{"formula": "3C-SiC", "case": "Mg substituting for Si, 3C polytype, charge 0, spin 1, about C3v symmetry, nucleus: Si with 4 C at 1.89 Å, 3.43 Å from the atom with the most spin, mean of 3 alike", "xc": "PBEsol on HSE06 geometries", "remark": "the isotropic part lacks core polarization", "isotropic HFCC of ²⁹Si [MHz]": 1.83, "anisotropic ²⁹Si hyperfine constant b (A∥ = a + 2b) [MHz]": -0.10}